{"formula": "BN", "sg": "Amm2, No. 38", "xc": "r2SCAN", "volumetric mass density [g/cm³]": 0.84, "energy relative to competing phases [meV per atom]": 60, "cohesive energy E_c [eV atom⁻¹]": 6.81, "observed": "BN (phase not stated): density = 2.27 g/cm³ (theoretical full density, non-cubic form), cohesive energy = 1299 kJ/mol (heats of formation)"}
{"formula": "TiMo8", "sg": "I4/mmm", "xc": "r2SCAN", "volumetric mass density [g/cm³]": 9.62, "cohesive energy E_c [eV atom⁻¹]": 5.61, "DOS(E_F) [per eV per atom]": 0.486}
{"formula": "Ga₅Si₂As₅Se₄", "sg": "C2, No. 5", "xc": "r²SCAN+rVV10", "volumetric mass density [g/cm³]": 4.79, "energy relative to competing phases [meV per atom]": 53, "cohesive energy E_c [eV atom⁻¹]": 3.59}
{"formula": "ThMgAsN", "sg": "R3̄m, No. 166", "xc": "r2SCAN", "volumetric mass density [g/cm³]": 7.06, "energy relative to competing phases [meV per atom]": -64, "cohesive energy E_c [eV atom⁻¹]": 5.31}
{"formula": "W₂MoO₇F₂", "sg": "C2/m, No. 12", "xc": "PBEsol", "volumetric mass density [g/cm³]": 6.01, "energy relative to competing phases [meV per atom]": -18, "DOS(E_F) [per eV per atom]": 0.24}
{"formula": "MgAl₂Si₂", "sg": "P3̄m1, No. 164", "xc": "r2SCAN", "volumetric mass density [g/cm³]": 2.35, "energy relative to competing phases [meV per atom]": 39, "cohesive energy E_c [eV atom⁻¹]": 3.67, "DOS(E_F) [per eV per atom]": 0.13}
{"formula": "Zr₂TiAu₄", "sg": "I4/mmm, No. 139", "xc": "r2SCAN", "volumetric mass density [g/cm³]": 12.97, "energy relative to competing phases [meV per atom]": 57, "cohesive energy E_c [eV atom⁻¹]": 4.79, "DOS(E_F) [per eV per atom]": 0.44}
{"formula": "ScHf2Ta4Nb8", "sg": "I4/m", "xc": "r2SCAN", "volumetric mass density [g/cm³]": 11.00, "energy relative to competing phases [meV per atom]": 65, "cohesive energy E_c [eV atom⁻¹]": 6.59, "DOS(E_F) [per eV per atom]": 1.34}
{"formula": "Ba₆ThO₈", "sg": "Fm3̄m, No. 225", "xc": "r2SCAN", "volumetric mass density [g/cm³]": 5.93, "energy relative to competing phases [meV per atom]": 32, "cohesive energy E_c [eV atom⁻¹]": 5.75}
{"formula": "Lu₂SnS₅", "sg": "Pmmn, No. 59", "xc": "r2SCAN", "volumetric mass density [g/cm³]": 5.21, "cohesive energy E_c [eV atom⁻¹]": 4.94}
{"formula": "In₃AlN₄", "sg": "Cm, No. 8", "xc": "r²SCAN+rVV10", "volumetric mass density [g/cm³]": 6.31, "energy relative to competing phases [meV per atom]": 66, "cohesive energy E_c [eV atom⁻¹]": 4.32}
{"formula": "PdPt2Te3", "sg": "P63/mmc", "xc": "r²SCAN+rVV10", "volumetric mass density [g/cm³]": 11.26, "energy relative to competing phases [meV per atom]": 138, "cohesive energy E_c [eV atom⁻¹]": 4.25, "DOS(E_F) [per eV per atom]": 0.59}
{"formula": "Sc₂TiN₃", "sg": "Immm, No. 71", "xc": "PBEsol", "volumetric mass density [g/cm³]": 4.78, "energy relative to competing phases [meV per atom]": 11, "DOS(E_F) [per eV per atom]": 0.23}
{"formula": "Ba₂Ta₁₅O₃₂", "sg": "R3̄, No. 148", "xc": "r2SCAN", "volumetric mass density [g/cm³]": 9.30, "energy relative to competing phases [meV per atom]": -17, "cohesive energy E_c [eV atom⁻¹]": 7.39, "DOS(E_F) [per eV per atom]": 0.20}
{"formula": "K₂Hg₃NiO₆", "sg": "R3̄, No. 148", "xc": "r²SCAN+U", "volumetric mass density [g/cm³]": 6.78, "energy relative to competing phases [meV per atom]": 56}
{"formula": "chalcopyrite ZnGeAs₂", "sg": "I4̄2d, No. 122", "xc": "r²SCAN+rVV10", "volumetric mass density [g/cm³]": 5.37, "energy relative to competing phases [meV per atom]": -65, "cohesive energy E_c [eV atom⁻¹]": 3.18, "observed": "density = 5.26 g/cm³ (298 K, pycnometry)"}